DFT results

[r2SCAN+rVV10] ScFe4Ga (F-43m), V_Sc⁰, 24 atoms per supercell: mean density of states in a window of roughly ±0.4 eV centred on E_F = 0.734 states/eV per atom, electron spin polarization in an energy window around E_F = -37.66 %, net spin magnetization integrated over the cell = 37.33 μ_B, largest atomic spin magnetic moment = 2.628 μ_B
[GGA-PBEsol] NbTi2Si3C6 (P3m1), V_Nb⁰, 48 atoms per supercell: mean density of states in a window of roughly ±0.4 eV centred on E_F = 0.169 states/eV per atom
[mBEEF] D022 TiAl3 (I4/mmm): mean density of states in a window of roughly ±0.4 eV centred on E_F = 0.442 states/eV per atom
[HSE] In8GaSn6 (R-3), Si_In (13-fold site), substitution level 1/16: mean density of states in a window of roughly ±0.4 eV centred on E_F = 0.401 states/eV per atom
[DFT-LDA] Ta2WMoC4 (P3m1), Hf_Ta (site 1 of 2), substitution level 1/8: mean density of states in a window of roughly ±0.4 eV centred on E_F = 0.508 states/eV per atom
[HSE] Co3Cu2Al8 (Cmmm): mean density of states in a window of roughly ±0.4 eV centred on E_F = 0.249 states/eV per atom
[r²SCAN] CaLa2Ni4Ga2 (C2/m): mean density of states in a window of roughly ±0.4 eV centred on E_F = 0.624 states/eV per atom
[GGA-PBEsol] Rh8CoNi (P2/m): mean density of states in a window of roughly ±0.4 eV centred on E_F = 1.374 states/eV per atom, electron spin polarization in an energy window around E_F = -7.77 %, isotropic shear modulus μ (Hill approximation) = 160.7 GPa, E_VRH = 404.4 GPa, highest phonon frequency at q = 0 for the cell used in the calculation = 272.8 cm-1, largest atomic spin magnetic moment = 1.774 μ_B
[HSE] BaSrFeO4 (Cmcm), neutral Sr vacancy, 28-atom cell: mean density of states in a window of roughly ±0.4 eV centred on E_F = 0.058 states/eV per atom, electron spin polarization in an energy window around E_F = 61.53 %, net spin magnetization integrated over the cell = 14 μ_B, largest atomic spin magnetic moment = 3.284 μ_B
[MS-PBEl] BaMg2Ag2Ga2 (R-3m), In substituting for Ga, 1 in 8: mean density of states in a window of roughly ±0.4 eV centred on E_F = 0.519 states/eV per atom
[SCAN+rVV10] Mg3Rh2PdIn3 (P-62m), Mg_In⁰, 27 atoms per supercell: mean density of states in a window of roughly ±0.4 eV centred on E_F = 0.423 states/eV per atom
[r²SCAN] MgSc4In3 (Pmma), Zr substituting for Sc (site 2 of 2), 1 in 16: mean density of states in a window of roughly ±0.4 eV centred on E_F = 0.737 states/eV per atom
[GGA-PBEsol] Zr2CuS4 (I4_1/amd), Au_Cu, substitution level 1/4: mean density of states in a window of roughly ±0.4 eV centred on E_F = 0.370 states/eV per atom
[HSE] Ti2Ni (Fd-3m), Nb substituting for Ti (6-fold site), 1 in 16: mean density of states in a window of roughly ±0.4 eV centred on E_F = 0.565 states/eV per atom
[HSE] La2Pd2Bi (P4/mbm), V_La⁰, 30 atoms per supercell: mean density of states in a window of roughly ±0.4 eV centred on E_F = 0.490 states/eV per atom
[HSE] PtRh2S4 (I41/amd), Se substituting for S, 1 in 16: mean density of states in a window of roughly ±0.4 eV centred on E_F = 0.407 states/eV per atom